crystal	space group	case	method	net spin magnetic moment per cell [μ_B]	max. atomic spin moment ms [μ_B]
MnCl2Br2	P-1	substitutional Re on the Mn site (Re_Mn), 1 of 6 replaced	rVV10	18	2.907
SrO6Cl2	Fdd2	substitutional S on the Cl site (S_Cl), 1 of 8 replaced	mBEEF	1	0.238